DFT results

PbLi2GeS3Se (Cm) by optB88-vdW -> E_f -0.96 eV per atom
Pb2Sn3Si3 (P3m1) by SCAN+rVV10 -> E_f 0.29 eV per atom
La2Cr4SiGe3C2 (I4mm) by rev-vdW-DF2 (remark: doubtful: it includes the strain energy of another functional's geometry) -> E_f -0.40 eV per atom
Mo3Nb5C4 (Cm) by PET-MAD-S 1.6 (machine-learned potential) -> E_f -0.43 eV per atom
CsKTe (F-43m) by mBEEF -> E_f -1.17 eV per atom
Cu2PtHf (P4/mmm) by SevenNet-0 (machine-learned potential) -> E_f -0.46 eV per atom
TaMo3CN (Cm) by OFR2 (remark: doubtful: it includes the strain energy of another functional's geometry) -> E_f -0.35 eV per atom
GaZn2Sc3 (P-3m1) by HSE -> E_f -0.51 eV per atom
AuIrWV (Pmmm) by MS0 -> E_f -0.17 eV per atom
Bi4PbSnCd2 (I-4) by WC (remark: doubtful: it includes the strain energy of another functional's geometry) -> E_f 0.15 eV per atom
SnCs2Cl2Br2 (I4/mmm) by GGA-PBEsol -> E_f -1.59 eV per atom
BaCuSeF (P4/nmm) by r²SCAN -> E_f -2.27 eV per atom
SbSeCl (P63mc) by rev-vdW-DF2 -> E_f -0.59 eV per atom
Ru6WNbSi4 (I4/mmm) by SevenNet-l3i5 (machine-learned potential) -> E_f -0.49 eV per atom
ZnCuPt2 (P4/mmm) by HSE -> E_f -0.48 eV per atom
AlYSi2 (P-3m1) by DFT-LDA (remark: doubtful: it includes the strain energy of another functional's geometry) -> E_f -0.50 eV per atom
Mg2LaCu (F-43m) by vdW-DF2 (remark: doubtful: it includes the strain energy of another functional's geometry) -> E_f -0.12 eV per atom
Pt3LaB (P4mm) by HSE -> E_f -1.03 eV per atom
PtSn2Te6 (P-3m1) by r²SCAN (remark: doubtful: it includes the strain energy of another functional's geometry) -> E_f -0.24 eV per atom
ZnPb3S2Te2 (R3m) by r²SCAN -> E_f -0.45 eV per atom
NaKCsP (P-3m1) by r2SCAN+D3(BJ) (remark: doubtful: it includes the strain energy of another functional's geometry) -> E_f -0.40 eV per atom
TaW3 (Pm-3n) by r²SCAN -> E_f 0.13 eV per atom
Sn3V4Zr4Ge (I4mm) by GGA-PBEsol -> E_f -0.43 eV per atom
Na2HgSiSe4 (I-42m) by MS2 -> E_f -0.68 eV per atom
KRb3Sr4As4 (I4mm) by r²SCAN -> E_f -0.98 eV per atom
Al4Zn3La2Ag (P-4m2) by PET-MAD-S 1.6 (machine-learned potential) -> E_f -0.46 eV per atom
Sn3In (I4/mmm) by HSE -> E_f 0.12 eV per atom
Ga3InN3Sb (Pm) by r2SCAN+rVV10 (remark: doubtful: it includes the strain energy of another functional's geometry) -> E_f -0.10 eV per atom
Cu2NbTiSi4 (P4mm) by PET-OMAD-S (machine-learned potential) -> E_f -0.52 eV per atom
CoAgCuBr4 (I-4) by SevenNet-0 (machine-learned potential) -> E_f -0.41 eV per atom
AlMoW2 (P42/mmc) by PET-OMAD-S (machine-learned potential) -> E_f -0.11 eV per atom
TiNb2Si2C5 (P3m1) by SevenNet-0 (machine-learned potential) -> E_f -0.14 eV per atom